Simulation summary

ZrSi2 (zirconium disilicide) (Cmcm), vacancy-mediated migration of Ir, on Zr's site, paired with a Zr vacancy, axes c < a < b | r2SCAN (remark: this method missed its lab check; an upper bound) | activation energy of diffusion at a fixed vacancy concentration 3.44 eV